## S (sulfur) (C2/m, #12)
DFT (LDA) results
mean density of states in a window of roughly ±0.2 eV centred on E_F: 0.178 states/eV per atom
mean Fermi velocity ⟨v_F⟩: 5.944 10⁵ m/s
total energy with respect to the P3221 structure: 302.4 meV per atom

## Fe2 O5 Sr2 (P4/mmm, #123), magnetic ordering: ferromagnetic
DFT (PBEsol) results
mean density of states in a window of roughly ±0.2 eV centred on E_F: 0.318 states/eV per atom
spin polarisation in the vicinity of the Fermi level: -74.73 %
maximum site-projected spin moment: 3.263 μB
experimental value: Fe2 O5 Sr2 (Pnma): ordered moment = 4.5 μB (for Fe, 77 K)

## delta1-molybdenum mononitride, +3% biaxial (0001) strain at constant perpendicular cell length
WC results
mean density of states in a window of roughly ±0.2 eV centred on E_F: 0.579 states/eV per atom
mean Fermi velocity ⟨v_F⟩: 5.875 10⁵ m/s

## TaBGe2 (R3m), on the lattice of VBGe2
DFT (PBEsol) results
mean density of states in a window of roughly ±0.2 eV centred on E_F: 0.278 states/eV per atom
mean Fermi velocity ⟨v_F⟩: 7.709 10⁵ m/s

## Mo1 Se1 Te3 Ti1 (P3m1, #156)
vdW-DF-cx results
mean density of states in a window of roughly ±0.2 eV centred on E_F: 0.342 states/eV per atom

## CaAgGaSb2 (P3m1), -2% biaxial strain in the (0001) plane
DFT (LDA) results
mean density of states in a window of roughly ±0.2 eV centred on E_F: 0.293 states/eV per atom

## Mo1 N2 Nb1 (P4/mmm, #123)
LDA (VWN) results
mean density of states in a window of roughly ±0.2 eV centred on E_F: 0.597 states/eV per atom
mean Fermi velocity ⟨v_F⟩: 5.789 10⁵ m/s

## LiAgB2C2 (P-3m1)
revPBE results
mean density of states in a window of roughly ±0.2 eV centred on E_F: 0.080 states/eV per atom

## Pb2 Pd1 (I4/mmm, #139)
r2SCAN+rVV10 results
mean density of states in a window of roughly ±0.2 eV centred on E_F: 0.580 states/eV per atom
mean Fermi velocity ⟨v_F⟩: 7.898 10⁵ m/s

## Al2 As1 N1 (P4/mmm, #123), ε_[100] = -1.5%, uniaxial
DFT (LDA) results
mean density of states in a window of roughly ±0.2 eV centred on E_F: 0.161 states/eV per atom
mean Fermi velocity ⟨v_F⟩: 4.037 10⁵ m/s
strain-induced change in total energy: 1.638 meV per atom
uniaxial stress (+ tensile, − compressive): -2.662 GPa

## Co3 Ge1 Ni1 Si3 (R3, #146), ε_biax = +1% in the (0001) plane
DFT (PBEsol) results
mean density of states in a window of roughly ±0.2 eV centred on E_F: 0.391 states/eV per atom
strain-induced change in total energy: 2.670 meV per atom
mean in-plane stress (negative in compression): 3.789 GPa

## Ca1 Cu5 (P6/mmm, #191)
DFT (PBE) results
mean density of states in a window of roughly ±0.2 eV centred on E_F: 0.410 states/eV per atom

## Ge2Si2C (R3m)
optB86b-vdW results
mean density of states in a window of roughly ±0.2 eV centred on E_F: 0.144 states/eV per atom

## C1 Ge1 Pb1 Te1 (R3m, #160)
rVV10 results
remark: doubtful
mean density of states in a window of roughly ±0.2 eV centred on E_F: 0.161 states/eV per atom

## NbN (niobium nitride) (P63mc, #186)
DFT (PBEsol) results
mean density of states in a window of roughly ±0.2 eV centred on E_F: 0.296 states/eV per atom
mean Fermi velocity ⟨v_F⟩: 3.209 10⁵ m/s

## C2 Ge1 Mn6 Zn1 (P4/mmm, #123), sheared by +2.25% between the [100] and [001] axes
DFT (PBEsol) results
mean density of states in a window of roughly ±0.2 eV centred on E_F: 0.773 states/eV per atom
spin polarisation in the vicinity of the Fermi level: -42.37 %
maximum site-projected spin moment: 2.137 μB
strain-induced change in total energy: 1.096 meV per atom
stress in shear: 1.508 GPa

## FeSb2 (iron diantimonide) (Pnnm, #58), cell parameters taken from RuSb2
TPSS results
mean density of states in a window of roughly ±0.2 eV centred on E_F: 0.794 states/eV per atom
spin polarisation in the vicinity of the Fermi level: -60.52 %
maximum site-projected spin moment: 0.990 μB

## Co4 Ru5 V1 (P4/mmm, #123)
DFT (PBE) results
mean density of states in a window of roughly ±0.2 eV centred on E_F: 1.345 states/eV per atom
spin polarisation in the vicinity of the Fermi level: -32.68 %
maximum site-projected spin moment: 1.516 μB

## Pb1 Sn1 (R-3m, #166)
DFT (r2SCAN) results
mean density of states in a window of roughly ±0.2 eV centred on E_F: 0.501 states/eV per atom
mean Fermi velocity ⟨v_F⟩: 13.61 10⁵ m/s
total energy with respect to the I-4m2 structure: 8.32 meV per atom

## Ag4CuNiSn2 (Pm), -3.6% biaxial strain in the (010) plane, other dimensions held
DFT (PBE) results
mean density of states in a window of roughly ±0.2 eV centred on E_F: 0.350 states/eV per atom

## Ni1 Zn1 Zr6 (Pm-3, #200)
LAK results
mean density of states in a window of roughly ±0.2 eV centred on E_F: 1.137 states/eV per atom

## AlBP2 (C2/m), at 8 GPa
DFT (PBEsol) results
mean density of states in a window of roughly ±0.2 eV centred on E_F: 0.228 states/eV per atom

## Ag1 Ir1 (Cmmm, #65)
DFT (r2SCAN) results
mean density of states in a window of roughly ±0.2 eV centred on E_F: 1.052 states/eV per atom
mean Fermi velocity ⟨v_F⟩: 3.819 10⁵ m/s

## Ge3 La1 Rh1 (I4mm, #107)
DFT (PBEsol) results
mean density of states in a window of roughly ±0.2 eV centred on E_F: 0.315 states/eV per atom
direction-averaged Drude plasma frequency: 3.919 eV
ω_p (basal plane): 3.910 eV
c-axis Drude plasma frequency: 3.938 eV
directionally averaged resistivity–mean free path product: 19.69 10⁻¹⁶ Ω m²
ρ_0λ within the basal plane: 20.17 10⁻¹⁶ Ω m²